DFT results

rSCAN predicts that LiP2VSe6 (C2) has a maximum site-projected spin moment of 1.852 μB. HSE predicts that CrThSe<sub>3</sub> (Cmcm) has a maximum site-projected spin moment of 3.385 μB.